Computed values

DFT (LDA) gives the (010) surface of TiSi (Cmmm, #65) (t_film = 8.3 Å) a D(E) averaged from about 0.2 eV below to about 0.2 eV above EF of 0.856 states/eV per atom.

AM05 gives the (010) surface of SnIn (C2/m, #12) (t_film = 8.5 Å) (remark: doubtful: the average over energy may be far from the value at the Fermi level itself, and can even change the other way) a D(E) averaged from about 0.2 eV below to about 0.2 eV above EF of 0.467 states/eV per atom.

DFT-PBE gives the (010) surface of NbWMo (Fmm2) (4.5 Å film) a D(E) averaged from about 0.2 eV below to about 0.2 eV above EF of 1.025 states/eV per atom.

RPBE+D3 predicts that the (110) surface of AlCu (P4/mmm, #123) (t_film = 6.2 Å) has a D(E) averaged from about 0.2 eV below to about 0.2 eV above EF of 0.418 states/eV per atom.

DFT-PBEsol gives the (11-20) surface of BaAg2Ga (R-3m) (6.9 Å film) a D(E) averaged from about 0.2 eV below to about 0.2 eV above EF of 0.621 states/eV per atom.

DFT-PBE predicts that the (110) surface of ZnAgPt2 (P4/mmm, #123) (t_film = 4.0 Å) (remark: doubtful) has a D(E) averaged from about 0.2 eV below to about 0.2 eV above EF of 0.599 states/eV per atom.

DFT-PBE predicts that a (111)-cut slab of Co (≈10-Å-thick layer) (remark: doubtful: a missing or small moment may come from starting with too little spin, or none) has a D(E) averaged from about 0.2 eV below to about 0.2 eV above EF of 2.564 states/eV per atom.

DFT (r2SCAN) gives the (10-11) surface of hcp Y (P63/mmc, #194) (t_film = 10.9 Å) a D(E) averaged from about 0.2 eV below to about 0.2 eV above EF of 2.007 states/eV per atom.

PW91 predicts that the (010) surface of W3GeSi5 (Fmm2, #42) (t_film = 20.7 Å) has a D(E) averaged from about 0.2 eV below to about 0.2 eV above EF of 0.384 states/eV per atom.

DFT (LDA) predicts that the (11-20) surface of NiAs-type CrSb (P63/mmc, #194) (t_film = 7.9 Å) has a D(E) averaged from about 0.2 eV below to about 0.2 eV above EF of 0.585 states/eV per atom, an electron spin polarization in an energy window around EF of 57.88 % and a max. atomic spin moment ms of 3.698 Bohr magnetons.

DFT-PBEsol predicts that the (001) surface of TiGeSi (C2/c, #15) (t_film = 4.3 Å) has a D(E) averaged from about 0.2 eV below to about 0.2 eV above EF of 0.769 states/eV per atom.

DFT-PBE predicts that the (100) surface of K3PtO2 (P42/mnm) (12.5 Å film) has a D(E) averaged from about 0.2 eV below to about 0.2 eV above EF of 1.470 states/eV per atom.